DFT results

compound  space group  theory  result
beta-GeTa3  -  r²SCAN  elastic constant (C16) -2.0 GPa
Ag2Ba2In  Immm  r²SCAN  elastic constant (C11) 58.4 GPa; elastic constant (C12) 29.9 GPa; elastic constant (C13) 24.0 GPa; elastic constant (C22) 38.8 GPa; elastic constant (C23) 23.8 GPa; elastic constant (C33) 50.3 GPa
post-perovskite CaO3Ru  -  r²SCAN  elastic constant (C44) 77.7 GPa; elastic constant (C55) 73.6 GPa; elastic constant (C66) 105 GPa
Ca2CuO6Ru  P2_1/c  r²SCAN  elastic constant (C44) 97.7 GPa; elastic constant (C55) 77.2 GPa; elastic constant (C66) 64.6 GPa; elastic constant (C15) 4.9 GPa; elastic constant (C25) -0.7 GPa; elastic constant (C35) 1.0 GPa
FSeTe  P-1  r2SCAN+rVV10  elastic constant (C44) 9.4 GPa; elastic constant (C55) 10.7 GPa; elastic constant (C66) 25.0 GPa; elastic constant (C14) -4.2 GPa; elastic constant (C15) -2.2 GPa; elastic constant (C16) -7.3 GPa
Na2O7S2  P-1  r²SCAN  elastic constant (C44) 19.6 GPa; elastic constant (C55) 12.4 GPa; elastic constant (C66) 16.8 GPa; elastic constant (C14) 2.6 GPa; elastic constant (C15) 1.9 GPa; elastic constant (C16) 0.2 GPa
IrSnZr  P-62c  r²SCAN  elastic constant (C11) 286 GPa; elastic constant (C12) 135 GPa; elastic constant (C13) 118 GPa; elastic constant (C33) 223 GPa; elastic constant (C44) 86.8 GPa
Co3F4O2  P2_1/c  r2SCAN+U  elastic constant (C11) 165 GPa; elastic constant (C12) 122 GPa; elastic constant (C13) 107 GPa; elastic constant (C22) 176 GPa; elastic constant (C23) 118 GPa; elastic constant (C33) 241 GPa
La5P4S  Immm  r2SCAN+rVV10  elastic constant (C11) 141 GPa; elastic constant (C12) 28.3 GPa; elastic constant (C13) 70.9 GPa; elastic constant (C22) 186 GPa; elastic constant (C23) 28.3 GPa; elastic constant (C33) 139 GPa
ZrAgB  Cmcm  r²SCAN  elastic constant (C11) 251 GPa; elastic constant (C12) 119 GPa; elastic constant (C13) 112 GPa; elastic constant (C22) 204 GPa; elastic constant (C23) 95.2 GPa; elastic constant (C33) 323 GPa
AgCuSe4Tl2  I-4  r2SCAN+rVV10  elastic constant (C16) -0.6 GPa
Ir2Mg2RhY3Zn  Amm2  r²SCAN  elastic constant (C11) 138 GPa; elastic constant (C12) 86.2 GPa; elastic constant (C13) 90.1 GPa; elastic constant (C22) 149 GPa; elastic constant (C23) 66.8 GPa; elastic constant (C33) 141 GPa
La3AuSiSe7  P63  r2SCAN+rVV10  elastic constant (C11) 102 GPa; elastic constant (C12) 35.7 GPa; elastic constant (C13) 41.1 GPa; elastic constant (C33) 104 GPa; elastic constant (C44) 29.7 GPa
F4H2Rb2Si  C2/m  r²SCAN  elastic constant (C11) 56.7 GPa; elastic constant (C12) 19.3 GPa; elastic constant (C13) 14.8 GPa; elastic constant (C22) 56.3 GPa; elastic constant (C23) 16.2 GPa; elastic constant (C33) 39.0 GPa
In2PdPt2Ti3Zn  Amm2  r²SCAN  elastic constant (C44) 69.5 GPa; elastic constant (C55) 71.3 GPa; elastic constant (C66) 60.4 GPa
Au3In2Sn2  C2/m  r²SCAN  elastic constant (C11) 103 GPa; elastic constant (C12) 69.7 GPa; elastic constant (C13) 62.0 GPa; elastic constant (C22) 63.3 GPa; elastic constant (C23) 47.8 GPa; elastic constant (C33) 97.7 GPa
Au2Ba2PdSr2  C2/m  r²SCAN  elastic constant (C44) 13.4 GPa; elastic constant (C55) 7.2 GPa; elastic constant (C66) 9.2 GPa; elastic constant (C15) -4.0 GPa; elastic constant (C25) 1.9 GPa; elastic constant (C35) 3.8 GPa
YAgAuIn  F-43m  r²SCAN  elastic constant (C11) 112 GPa; elastic constant (C12) 86.1 GPa; elastic constant (C44) 43.1 GPa
YZrAu6  Pmm2  r²SCAN  elastic constant (C44) 52.5 GPa; elastic constant (C55) 27.8 GPa; elastic constant (C66) 34.8 GPa
AgAl2CuS4  I-42m  r²SCAN  elastic constant (C11) 106 GPa; elastic constant (C12) 73.2 GPa; elastic constant (C13) 66.6 GPa; elastic constant (C33) 102 GPa; elastic constant (C44) 34.8 GPa; elastic constant (C66) 44.9 GPa
Ba2Li2Se5Th  C2/m  r2SCAN+rVV10  elastic constant (C11) 57.9 GPa; elastic constant (C12) 31.2 GPa; elastic constant (C13) 23.8 GPa; elastic constant (C22) 90.2 GPa; elastic constant (C23) 24.8 GPa; elastic constant (C33) 51.6 GPa
ScCl3·6H2O  P21/c  r2SCAN+rVV10  elastic constant (C46) 1.6 GPa
N2Sc2Zr  R-3m  r²SCAN  elastic constant (C11) 325 GPa; elastic constant (C12) 75.4 GPa; elastic constant (C13) 50.4 GPa; elastic constant (C33) 253 GPa; elastic constant (C44) 21.9 GPa; elastic constant (C14) -9.4 GPa
C2CrIn2V3  P3m1  r²SCAN  elastic constant (C11) 279 GPa; elastic constant (C12) 59.9 GPa; elastic constant (C13) 86.7 GPa; elastic constant (C33) 257 GPa; elastic constant (C44) 95.3 GPa; elastic constant (C14) 3.8 GPa
AuHfPt  I4mm  r²SCAN  elastic constant (C11) 248 GPa; elastic constant (C12) 183 GPa; elastic constant (C13) 135 GPa; elastic constant (C33) 320 GPa; elastic constant (C44) 76.4 GPa; elastic constant (C66) 126 GPa
KSeCN  P21/c  r2SCAN+rVV10  elastic constant (C11) 20.8 GPa; elastic constant (C12) 8.5 GPa; elastic constant (C13) 13.7 GPa; elastic constant (C22) 29.0 GPa; elastic constant (C23) 11.4 GPa; elastic constant (C33) 14.8 GPa
AlPt4Sc5  P4/mmm  r²SCAN  elastic constant (C11) 173 GPa; elastic constant (C12) 105 GPa; elastic constant (C13) 109 GPa; elastic constant (C33) 144 GPa; elastic constant (C44) 59.3 GPa; elastic constant (C66) 62.9 GPa
In3IrSc3Sn2  P-62m  r²SCAN  elastic constant (C11) 138 GPa; elastic constant (C12) 62.3 GPa; elastic constant (C13) 49.1 GPa; elastic constant (C33) 140 GPa; elastic constant (C44) 49.8 GPa
BiFe2O6Sn  P1  r2SCAN+U  elastic constant (C24) 3.3 GPa; elastic constant (C25) -11.4 GPa; elastic constant (C26) -2.0 GPa; elastic constant (C34) 4.0 GPa; elastic constant (C35) -0.8 GPa; elastic constant (C36) -1.3 GPa
Ni2Rh3V3  Pmmm  r²SCAN  elastic constant (C11) 326 GPa; elastic constant (C12) 171 GPa; elastic constant (C13) 203 GPa; elastic constant (C22) 382 GPa; elastic constant (C23) 188 GPa; elastic constant (C33) 309 GPa
AgCu4(AsO4)3  C2/c  r²SCAN  elastic constant (C11) 155 GPa; elastic constant (C12) 84.0 GPa; elastic constant (C13) 63.3 GPa; elastic constant (C22) 264 GPa; elastic constant (C23) 71.0 GPa; elastic constant (C33) 104 GPa
C4H11ClSi  Pna2_1  r2SCAN+rVV10  elastic constant (C44) 2.3 GPa; elastic constant (C55) 4.1 GPa; elastic constant (C66) 4.0 GPa